Calculated properties

Crystal & System & Theory & Remark & Result \\
\hline
clean Si(111)-2 × 2 bearing adatoms & band of the Si-H stretch of SiH bonded to three Si (mixed with the antisymmetric Ge-H stretch of GeH3 bonded to Si; one mode per cell) at the reacting site after the step GeH4(g) → GeH3* + H* (at an adatom and the nearest rest atom (bare Si and bare Si)), 1.5 nm² cell & r2SCAN+rVV10 & the product may have lower forms & average length of the bonds undergoing the stretching vibration 1.494 Å; Cartesian spring constant between the bonded atoms along the internuclear axis 15.9 eV/Å² \\
α-cristobalite SiO2(101) with a single-silanol density of 4.9 nm⁻² & band of the Hf-Cl stretch of Cl bonded to Hf (one mode per cell) at the reacting site after the step O-HfCl3* + H2 → O-HfHCl2* + HCl (earlier: HfCl4 binds at O-H and loses Cl as HCl), 1.6 nm² cell & rev-vdW-DF2 & the product may have lower forms & average length of the bonds undergoing the stretching vibration 2.325 Å \\
uncovered amorphous InGaZnO4 & band of the Al-O stretch of O bonded to Al and two Zn (one mode per cell) at the reacting site after the step AlMe2* → AlMe* + Me* (earlier: AlMe3 monomer dissociates at its bond to Me), 1.2 nm² cell & r2SCAN+rVV10 & one small patch, and a learned potential made the glass; the product may have lower forms & average length of the bonds undergoing the stretching vibration 1.721 Å; Cartesian spring constant between the bonded atoms along the internuclear axis 20.5 eV/Å²; share of the assigned vibration in the band 77 % \\
β-Si3N4(0001) with OH and NH coverages of 6.0 and 6.0 nm⁻² & band of the antisymmetric Si-N stretch of NH bonded to two Si (mixed with the bend of OH bonded to Si; one mode per cell) at the reacting site after the step O-H* + HfCl4 → O-HfCl3* + HCl, 1.5 nm² cell & PBEsol & the product may have lower forms & average length of the bonds undergoing the stretching vibration 1.707 Å \\